First-principles data

r2SCAN+rVV10 run on hydrogenated amorphous silicon nitride (SiN:H) with 20% H (modelled as Si44N62H26), one He atom, at one cell's bottleneck, in a ring of 6 Si and 6 N atoms, centred 1.3 Å from the nearest atom of the undisturbed glass, closest contact He to H 1.67 Å (remark: the glass is a bond-switching model) finished: length of the jump through the saddle point = 3.6 Å, maximum host-atom displacement between the endpoints of the migration step = 0.2 Å, saddle-point energy of that single hop relative to its higher-energy endpoint (lower-precision settings) = 0.53 eV, energy barrier for that single jump from its lower-energy side at coarser settings = 1.13 eV
PBEsol on r2SCAN+rVV10 geometries run on rutile TiO2 supercell (16 formula units) containing 1 oxygen vacancy and 1 Ba substituting for Ti, lowest arrangement found, stress-free, space group P1, the ideal rutile cell's axes a ≤ b (remark: this method missed its lab check; the rutile cell is partly reconstructed; the rutile cell can't hold a distortion that may lower it) finished: optical dielectric constant along the a axis = 6.29, ε_∞ (E ∥ b) = 6.42, high-frequency dielectric constant along c = 7.22